Computed values

Formula; Space group; System; Theory; Result
h-boron nitride; P6_3/mmc, No. 194; biaxially strained by +1.5% in the (0001) plane; rev-vdW-DF2; εzz (z normal to the (0001) plane) 0.235 %
NiPt4Mo2Si5; Pm, No. 6; -1% [001] uniaxial strain; LDA; mean density of states in a window of roughly ±0.4 eV centred on EF 0.472 states/eV per atom